When H2Si2C2O (P-3m1, no. 164) is calculated with r2SCAN, the mean atomic volume is 9.9 A^3/atom.